Simulation summary

crystal & symmetry & theory & result & experiment \\
\hline
KCl$_{3}$ & Pa$\bar{3}$ & r²SCAN+rVV10 & density 2.15 g/cm^3; decomposition energy ΔE$_{d}$ (compound minus competing phases) 15 meV per atom; cohesive energy per atom 2.48 eV per atom & - \\
Sm$_{3}$Ga$_{5}$HfO$_{14}$ & P3 & DFT-r2SCAN & density 6.83 g/cm^3; decomposition energy ΔE$_{d}$ (compound minus competing phases) 50 meV per atom & - \\
WIr$_{2}$ & Immm & DFT-r2SCAN & density 21.45 g/cm^3; cohesive energy per atom 7.63 eV per atom; density of states at the Fermi energy 0.692 per eV per atom & - \\
HfNbB$_{3}$ & Cmcm & r²SCAN+rVV10 & density 9.67 g/cm^3; decomposition energy ΔE$_{d}$ (compound minus competing phases) 13 meV per atom; cohesive energy per atom 7.46 eV per atom; density of states at the Fermi energy 0.14 per eV per atom & - \\
TlB2N2 & Pmc21 & r²SCAN+rVV10 & density 5.66 g/cm^3; decomposition energy ΔE$_{d}$ (compound minus competing phases) 115 meV per atom; cohesive energy per atom 5.92 eV per atom; density of states at the Fermi energy 0.17 per eV per atom & - \\
TlBi & P4/mmm & r²SCAN+rVV10 & density 11.07 g/cm^3; cohesive energy per atom 2.42 eV per atom; density of states at the Fermi energy 0.484 per eV per atom & - \\
OsPS & P2$_{1}$/c & DFT-r2SCAN & density 9.23 g/cm^3; cohesive energy per atom 5.39 eV per atom & density = 9.24 g/cm³ (arsenopyrite type, 298 K, X-ray density) \\
K$_{3}$AgBr$_{4}$ & R3m & r²SCAN+rVV10 & density 3.33 g/cm^3; decomposition energy ΔE$_{d}$ (compound minus competing phases) 46 meV per atom; cohesive energy per atom 3.03 eV per atom & - \\